| Crystal | Symmetry | Case | Method | N(E) within ~0.4 eV of EF [states/eV per atom] |
|---|---|---|---|---|
| Mg₃AgIn₁₂ | P4/mmm | Ga_In (site 2 of 5), 8.33% Ga | TM | 0.389 |